Computed values

## Mn5Sc2S8 (space group I-4m2), (110) surface
r²SCAN results
surface energy σ: 0.53 J m⁻²

## SbAsO₄ (space group P2₁/m)
r2SCAN+rVV10 results
energy of exfoliation: 29.4 meV/Å²

## praseodymium oxyselenide (Pr₂O₂Se) (space group P3̄m1), temperature: 300
r2SCAN+rVV10 results
lattice thermal conductivity along the most conductive direction at 300 K (BTE, r2SCAN): 16.52 W m-1 K-1
lattice contribution to the thermal conductivity at 300 K (directional average, single isotope per element, r2SCAN + BTE): 15.24 W m-1 K-1
proportion of heat-carrying phonon scattering due to four-phonon interactions in an r2SCAN BTE calculation at 300 K: 5.0 %
cutoff MFP giving half of the total lattice thermal conductivity at 300 K by the BTE with the r2SCAN meta-GGA: 52.3 nm
κ_lat along the a axis at 300 K from the phonon Boltzmann equation in r2SCAN: 16.52 W m-1 K-1
b-axis κl at T = 300 K obtained by solving the BTE with the r²SCAN functional: 16.52 W m-1 K-1

## InGeSe (space group R3̄m)
HSE06+D3 results
calculated minimum direct band gap: 0.78 eV
density: 5.61 g/cm^3
E_compound − E_competing phases: 13 meV per atom

## calcium pyroniobate (Ca₂Nb₂O₇) (space group Cc)
r2SCAN, of the electrons alone, at long wavelengths results
birefringence Δn: 0.015
refractive index: 2.214
experiment: Ca2Nb2O7 (P21): refractive index 2.16 (single crystal, middle principal value)

## MgMn₅O₇F (space group R3m)
r2SCAN+U results
density: 4.46 g/cm^3
E_compound − E_competing phases: 53 meV per atom

## Si₂B₇P₇ (space group R3m)
r²SCAN results
ion-clamped dielectric constant: 9.57
min ω_opt(Γ): 187 cm-1
frequency of the highest optical mode at the Γ point (LO–TO splitting included): 798 cm-1
mean wavenumber of the polar vibrational modes: 379 cm-1

## Li2Sr2Ca2Ge2Te4Se3 (space group R-3m)
r2SCAN+rVV10 results
E_form: -1.40 eV per atom

## tantalum monosulfide (TaS) (space group P6̄m2)
G₀W₀@r2SCAN results
inelastic lifetime τ of 2 eV electrons in the G0W0 approximation: 5.4 fs
electron IMFP at 2 eV (G0W0): 3.2 nm
electron IMFP at 5 eV (G0W0): 1.0 nm
quasihole lifetime at 2 eV from one-shot GW: 10.9 fs
inelastic mean free path (IMFP) of 2 eV holes from G₀W₀: 4.4 nm

## YCdSbTe (space group P3m1), temperature: 900, bands: hse06, carriers: holes, doping: 19
phonons at Γ and the response to a field (r2SCAN) results
relative permittivity εr (static, AMSET input): 19.5
effective PO phonon energy ħω_PO: 22 meV

## Sr₂CaMoO₆ (space group P2₁/c)
r²SCAN results
temperature derivative of the energy gap near 300 K at constant lattice parameters, from r2SCAN lattice dynamics: -0.769 meV/K

## La₂CoIrB₂ (space group P2₁)
r²SCAN results
average volume per atom: 18.1 Å3/atom